{"formula": "MnS4Zn3", "sg": "P3m1", "xc": "PBEsol+DMFT at 600 K, paramagnetic", "largest instantaneous local moment along one axis by DMFT [μB]": 4.77, "paramagnet's largest lasting local moment along one axis by DMFT [μB]": 4.74, "gap of the paramagnet by DMFT [eV]": 2.29}
{"formula": "CdKNaO2", "sg": "C2/c", "xc": "DFT-r2SCAN", "density [g/cm³]": 4.00, "energy above competing phases [meV/atom]": 1, "cohesive energy [eV/atom]": 3.06}
{"formula": "G-phase Cr6Ni16Si7", "xc": "DFT-r2SCAN", "calculated band gap [eV]": 0.0}
{"formula": "Al2Pd", "sg": "Fm-3m", "xc": "DFT-r2SCAN", "density [g/cm³]": 5.19, "energy above competing phases [meV/atom]": 38, "cohesive energy [eV/atom]": 4.40, "states at Fermi level [per eV per atom]": 0.37}
{"formula": "I2S3Tl8", "sg": "C2/m", "case": "(1 0 -1)-oriented surface", "xc": "r2SCAN+rVV10", "remark": "perhaps lowered by a distortion", "surface energy [J/m2]": 0.2}
{"formula": "delafossite AgInO2", "sg": "R-3m", "experimental value": "band gap 1.92 eV (α, delafossite)", "xc": "DFT-HSE06", "calculated band gap [eV]": 1.6}
{"formula": "NbPS", "sg": "Immm", "xc": "the RPA on formation and cohesion (on r2SCAN's orbitals)", "cohesive energy by the RPA [eV per atom]": 5.28, "formation energy by the RPA [eV per atom]": -0.94}
{"formula": "B2Co2Y", "sg": "I4/mmm", "case": "(1 0 3)-oriented surface, spin polarization neglected", "xc": "DFT-r2SCAN", "work function [eV]": 3.9}
{"formula": "C4La2Ru", "sg": "Ibam", "xc": "DFT-r2SCAN", "volume [Å³/atom]": 16}
{"formula": "Tl2NiMn2O6", "sg": "R-3", "case": "(0001) surface", "xc": "r2SCAN+U", "surface energy [J/m2]": 0.0}
{"formula": "Al3Fe4Si", "sg": "P4/mmm", "xc": "DFT-r2SCAN", "volume [Å³/atom]": 12}
{"formula": "Mn5Ge", "sg": "P-1", "xc": "DFT-r2SCAN", "volume [Å³/atom]": 14}
{"formula": "GeNTi2", "sg": "P63/mmc", "xc": "DFT-r2SCAN", "energy of formation [eV/atom]": -1.3}
{"formula": "alpha-GeTe", "sg": "R3m", "experimental value": "optical gap 0.5 eV", "xc": "r2SCANh", "calculated band gap [eV]": 0.8}
{"formula": "Pb4SnTeS4", "sg": "R3m", "xc": "HSE06+D3", "energy of formation [eV/atom]": -0.5}
{"formula": "Sc2SnSb", "sg": "Cmcm", "xc": "HSE06 with spin-orbit coupling", "calculated band gap [eV]": 0.0}